Computed values

Q: What does DD-PBE0 on HSE06 geometries give for V_O–V_O in baddeleyite (ZrO2) (charge -1, spin 1/2, on the O site with 4 Zr at a mean 2.21 Å and the O site with 4 Zr at a mean 2.21 Å, about Ci symmetry, nucleus: Zr with 7 O at 2.05 to 2.28 Å, 4.07 Å from the atom with the most spin, mean of 2 alike)?
A: The net spin on the atom (in its Voronoi cell) is 0.002 electrons.

Task: estimate the r2SCAN on HSE06 geometries result for F on O's site next to interstitial H in monoclinic HfO2 (P21/c) (charge +1, spin 1/2, on the O site with 3 Hf at a mean 2.08 Å, about C1 symmetry, nucleus: Hf with 7 O at 2.06 to 2.25 Å, 3.2 Å from the atom with the most spin) (remark: this charge is never the stable one).
Answer: net spin on the atom (in its Voronoi cell) 0.149 electrons

Task: estimate the DD-PBE0 on HSE06 geometries result for interstitial Re in diamond cubic Si (Fd-3m) (charge -1, spin 1, about Td symmetry, nucleus: Si with 4 Si at 2.35 to 2.38 Å and 1 Re at 2.71 Å, 2.71 Å from the atom with the most spin, mean of 6 alike) (remark: sensitive to the k-mesh).
Answer: net spin on the atom (in its Voronoi cell) 0.016 electrons

Q: What does r2SCAN on HSE06 geometries give for V_C in 4H-SiC (4H polytype, charge +1, spin 1/2, on the quasi-cubic site of C, about Cs symmetry, nucleus: C with 4 Si at 1.86 to 1.89 Å, 3.74 Å from the atom with the most spin, mean of 2 alike)?
A: The net spin on the atom (in its Voronoi cell) is 0.024 electrons.

Q: What does r2SCAN on HSE06 geometries give for F_i–F_i in low quartz (SiO2) (charge -1, spin 1/2, about C1 symmetry, nucleus: F with 1 Si at 1.70 Å, part of the defect, 2.46 Å from the atom with the most spin) (remark: this charge is never the stable one; HSE06, which gave the structure, may spread the hole too far)?
A: The net spin on the atom (in its Voronoi cell) is 0.002 electrons.

Task: estimate the r2SCAN on HSE06 geometries result for C_Si–V_Si in zinc blende SiGe (an ordered alloy, charge -1, spin 1/2, about Cs symmetry, nucleus: Si with 4 Ge at 2.39 to 2.50 Å, 4.29 Å from the atom with the most spin, mean of 2 alike) (remark: the ground state is unsure; may be spin-contaminated).
Answer: net spin on the atom (in its Voronoi cell) -0.013 electrons

Q: What does r2SCAN on HSE06 geometries give for V_Zr in HfZrO4 (Pc, no. 7) (polar orthorhombic phase, Hf and Zr in alternate (001) planes, charge -3, spin 1/2, about C1 symmetry, nucleus: Hf with 7 O at 2.01 to 2.31 Å, 4.17 Å from the atom with the most spin) (remark: this charge is never the stable one)?
A: The net spin on the atom (in its Voronoi cell) is 0.007 electrons.

Task: estimate the DFT-HSE06 result for V_O in A-La2O3 (charge -2, spin 1, on the O site with 4 La at a mean 2.39 Å, about C3v symmetry, nucleus: La with 7 O at 2.37 to 2.77 Å, 6.02 Å from the atom with the most spin).
Answer: net spin on the atom (in its Voronoi cell) -0.086 electrons, net s spin on the atom (in its PAW sphere) -0.002 electrons, net p spin on the atom (in its PAW sphere) -0.005 electrons, net d spin on the atom (in its PAW sphere) -0.017 electrons and net f spin on the atom (in its PAW sphere) -0.009 electrons